Simulation summary

Q: What does PET-OMat-S (machine-learned potential) give for CoAl<sub>2</sub> (No. 139) (remark: without LO-TO splitting)?
A: The ω<sub>max</sub>(Γ) is 432 cm-1.

Q: What does PBEsol give for Si<sub>Al</sub> (6-fold site) in Co<sub>2</sub>GaAl<sub>2</sub> (No. 156) (sublattice concentration 1/12)?
A: The lattice parameter a is 3.960 angstrom, the c is 4.839 angstrom, the doped-site bond distance d<sub>avg</sub>, averaged over the 6 nearest neighbours is 2.324 angstrom and the atomic volume change ΔΩ/Ω<sub>0</sub> is -0.776 %.

Task: estimate the PBEsol result for Sn<sub>3</sub>PbC<sub>2</sub>Ge<sub>2</sub> (No. 160).
Answer: atomic volume 22 A^3/atom

Q: What does PW91 give for neutral Si<sub>Co</sub> in fluorite-type cobalt disilicide (24-atom host supercell, Co-rich regime) (remark: doubtful: it includes the strain energy of another functional's geometry)?
A: The E<sub>f</sub> is 3.1 eV.

Task: estimate the PBEsol result for neutral V<sub>S</sub> in MgGeCS (No. 25) (32-atom simulation cell, with respect to the elemental phases).
Answer: E<sub>f</sub> 2.6 eV

Q: What does PBE+D3(BJ) give for alpha-magnesium chloride?
A: The m<sub>h</sub>* (harmonic average over directions) is 1.234 m₀.

Task: estimate the PBEsol result for neutral As<sub>Al</sub> (next to 4 As) in Al<sub>3</sub>PAs<sub>2</sub> (No. 119) (54-atom host supercell).
Answer: calculated largest energy gap near the Fermi level 0.227 eV and calculated energy separation between the highest filled and lowest empty states 0.070 eV

Q: What does PBEsol give for the (001) surface of diamond cubic Si (Fd-3m) (16.3 Å film, hydrogen-capped)?
A: The electron affinity (EA) is 4.0 eV.

Task: estimate the LDA (VWN) result for the (001) surface plane of rock salt zinc oxide (thickness t = 8.5 Å) (remark: doubtful: it includes the strain energy of another functional's geometry).
Answer: surface energy 1.0 J m-2

Q: What does PBE+D3(BJ) give for a sheet of 1T-TaS2 (P-3m1) (1 layer)?
A: The average DOS within approximately ±0.2 eV of the Fermi level is 0.496 states/eV per atom.

Q: What does PBE give for neutral V<sub>Ge</sub> in ordered Ge<sub>1.5</sub>Si<sub>1.5</sub>N<sub>4</sub> (No. 174) (42-atom host supercell) (remark: doubtful: the moment doesn't fit the electron count, so bands are partly filled on this k-mesh)?
A: The net magnetic moment of the simulation cell (spin only) is 2.846 μ_B and the maximum local spin moment is 0.459 μ_B.

Task: estimate the PBE0 result for Y<sub>2</sub>ScInN<sub>4</sub> (No. 119).
Answer: calculated largest energy gap near the Fermi level 2.532 eV and calculated energy separation between the highest filled and lowest empty states 2.532 eV

Task: estimate the PBEsol result for neutral V<sub>Al</sub> in In<sub>2</sub>AlNP<sub>2</sub> (No. 156) (24-atom host supercell).
Answer: mean outward displacement of first-shell atoms from the defect site -0.634 angstrom and greatest distance moved by any host atom 2.178 angstrom

Task: estimate the LDA result for a sheet of WTe2 (R3m) (4 layers) (remark: doubtful).
Answer: electron affinity (EA) 4.0 eV

Task: estimate the SevenNet-l3i5+D3(BJ) (machine-learned potential) result for a sheet of Cd2I3Cl (R-3m) (1 layer).
Answer: energy of cleavage 0.2 J m-2

Q: What does PBE give for S<sub>P</sub> in Al<sub>4</sub>PAs<sub>2</sub>Sb (No. 25) (sublattice concentration 1/4) (remark: doubtful: it includes the strain energy of another functional's geometry)?
A: The energy of substitution is 0.6 eV.